With r²SCAN on HSE06 geometries, we obtain for N on O's site next to W on Hf's site in HfZrO4 [Pc] (polar orthorhombic phase, Hf and Zr in alternate (001) planes, charge 0, spin 1/2, on the O site with 2 Hf and 1 Zr at a mean 2.11 Å, about C1 symmetry, nucleus: W with 1 N at 1.77 Å and 5 O at 1.99 to 2.30 Å, part of the defect and with the most spin) (remark: transition-metal guests' couplings missed their lab check; the orbital term is left out, and may be large; the isotropic part lacks core polarization; in a test radical the isotropic part was over 25% off the all-electron value) a b(¹⁸³W) (hyperfine tensor with A∥ = a + 2b) of -30.8 MHz.

Calculations on W on Si's site in zinc-blende SiGe [F-43m] (an ordered alloy, charge 0, spin 1, about Td symmetry, nucleus: W with 4 Ge at 2.48 to 2.49 Å, part of the defect and with the most spin) with hybrid DFT (HSE06) (remark: transition-metal guests' couplings missed their lab check; the orbital term is left out, and may be large; the isotropic part lacks core polarization; in a test radical the isotropic part was over 25% off the all-electron value) yield a b(¹⁸³W) (hyperfine tensor with A∥ = a + 2b) of 0.00 MHz.

With PBEsol on HSE06 geometries, we obtain for a pair made of an oxygen-site vacancy and tungsten substituting for hafnium in monoclinic HfO2 (charge +1, spin 1/2, on the O site with 4 Hf at a mean 2.20 Å, about C1 symmetry, nucleus: W with 6 O at 1.94 to 2.21 Å, part of the defect and with the most spin) (remark: transition-metal guests' couplings missed their lab check; the orbital term is left out, and may be large; the isotropic part lacks core polarization) a b(¹⁸³W) (hyperfine tensor with A∥ = a + 2b) of -30.7 MHz.